crystal; functional; remark; atomic exchange rate per path, adatom with surface atom, at 25 °C [s⁻¹]; atomic exchange rate per path, adatom with surface atom, at 100 °C [s⁻¹]; atomic exchange rate per path, adatom with surface atom, at 250 °C [s⁻¹]; atomic exchange rate per path, adatom with surface atom, at 400 °C [s⁻¹]
a single W adatom on Ta(110) with Ir in a quarter of its top layer; transition-state theory on r2SCAN+rVV10; "not checked against measurements; the added element's arrangement is assumed; the prefactor is assumed, and may be tenfold off"; 5.4e-10; 1.4e-05; 1.4; 860
a single Co adatom on two layers of pseudomorphic Cu on Ir(111); transition-state theory on r2SCAN+rVV10; "not checked against measurements; the added element's arrangement is assumed; the prefactor is assumed, and may be tenfold off"; 1.9e+07; 2.3e+08; 3.9e+09; 1.9e+10
Cu monomer on Al(111) with a quarter of the first-layer atoms replaced by W; transition-state theory on PBEsol with r2SCAN+rVV10's prefactor; "not checked against measurements; may be too low, as the atom has already sunk at this saddle; the adatom is metastable, as it's lower once it enters or rearranges the surface; the added element's arrangement is assumed; the prefactor is assumed, and may be tenfold off; only a scale, as the barrier is under 3 kT"; 1.5e+11; 2.5e+11; 4.5e+11; 6.2e+11